Q: What does DFT-r2SCAN give for triclinic SrAs₂Se₄ (P1, triclinic)?
A: The elastic-constant Debye temperature TD is 147.9 K.

Q: What does TM give for Ta substituting for Mo (next to 3 S and 3 Se) in WMo2S3Se3 (P3m1) (1 in 8)?
A: The calculated gap between the highest occupied and lowest unoccupied levels is 0.000 eV.

Q: What does HISS give for the (10-10) surface of rhombohedral SrNi₂Ge (R-3m, rhombohedral) (film thickness 9.4 Å) (remark: doubtful)?
A: The density of states within about 0.2 eV of the Fermi energy is 0.278 states/eV per atom.

Q: What does DFT-r2SCAN give for the (0001) surface of rhombohedral Ti₂TaMo₂ (R-3m, rhombohedral) (film thickness 4.6 Å)?
A: The average nearest-neighbor distance ⟨dNN⟩ is 2.490 Å, the z_max − z_min of the slab's atomic positions is 3.214 Å and the shortest interatomic distance d_min is 2.430 Å.

Q: What does r²SCAN+rVV10 give for the (11-20) surface of trigonal SrCoAsO₆ (P312, trigonal) (film thickness 7.3 Å)?
A: The calculated band gap Eg is 0.8 eV.

Task: estimate the PET-OMAD-S (machine-learned potential) result for tetragonal LaIrPtSi₂ (P4/nmm, tetragonal).
Answer: mean atomic volume 18 Å^3/atom

Q: What does DFT-PBEsol give for a neutral Ge vacancy (site 1 of 3) in Ge3Si3N8 (Cc) (28-atom cell)?
A: The net μ_spin per cell is 2 μB and the largest local magnetic moment (spin contribution) is 0.453 μB.

Q: What does HISS give for the (100) surface of tetragonal CaCoSb₂ (P4/nmm, tetragonal) (film thickness 8.5 Å)?
A: The vacuum work function is 4.3 eV.